First-principles data

Task: estimate the rVV10 result for cubic CsF (Fm-3m) (at the lattice parameters of TlF).
Answer: hole mass (harmonic mean over directions) 1.348 m_e

Task: estimate the LDA result for trigonal GeSc2Sb2Te7 (P3m1) (remark: doubtful: the gap is so narrow that the bands may be inverted).
Answer: hole mass (harmonic mean over directions) 0.189 m_e

Q: What does r²SCAN give for tetragonal Ti2ZrPb3O9 (P4/mmm)?
A: The hole mass (harmonic mean over directions) is 0.463 m_e.

Task: estimate the LDA result for NiO2 (R-3m) (+2.4% biaxial strain in the (0001) plane) (remark: doubtful).
Answer: hole mass (harmonic mean over directions) 3.706 m_e

Q: What does mBJ give for NaNbO3 (R3c) (remark: doubtful)?
A: The hole mass (harmonic mean over directions) is 3.972 m_e.

Task: estimate the GLLB-SC result for Rb2Li2TeSe3 (P3m1) (at 0.5 GPa) (remark: doubtful).
Answer: hole mass (harmonic mean over directions) 1.606 m_e

Q: What does GGA-PBEsol give for rhombohedral HfPbSc2O6 (R-3) (3 GPa)?
A: The hole mass (harmonic mean over directions) is 2.366 m_e.

Q: What does PBE+D2 give for rhombohedral MoSTe (R3m) (4 GPa) (remark: doubtful: the gap is so narrow that the bands may be inverted)?
A: The hole mass (harmonic mean over directions) is 0.726 m_e.

Task: estimate the GGA-PBE result for orthorhombic TiBaO3 (C222_1).
Answer: hole mass (harmonic mean over directions) 1.721 m_e

Task: estimate the vdW-DF-cx result for monoclinic AlGa2N3 (Cc).
Answer: hole mass (harmonic mean over directions) 0.466 m_e

Q: What does GGA-PBE give for orthorhombic Zr3HfSe8 (Amm2)?
A: The hole mass (harmonic mean over directions) is 0.272 m_e.

Q: What does r2SCAN+rVV10 give for cubic ScAlO3 (Pm-3m)?
A: The hole mass (harmonic mean over directions) is 0.653 m_e.

Task: estimate the LDA result for hexagonal LiO ((0001) in-plane biaxial strain of +0.75%) (remark: doubtful).
Answer: hole mass (harmonic mean over directions) 2.564 m_e

Task: estimate the PBE+D3(BJ) result for Cd2ZnCl6 (P-3m1) (+3% uniaxial strain along [11-20]) (remark: doubtful).
Answer: hole mass (harmonic mean over directions) 1.399 m_e

Q: What does GGA-PBE give for rhombohedral GaInN2 (R3m) (biaxially strained by -3.6% in the (0001) plane, cell otherwise fixed) (remark: doubtful: the gap is so narrow that the bands may be inverted)?
A: The hole mass (harmonic mean over directions) is 0.112 m_e.

Q: What does GGA-PBE give for monoclinic Zr3HfO8 (Pm) ((001) in-plane biaxial strain of -1.2%)?
A: The hole mass (harmonic mean over directions) is 2.000 m_e.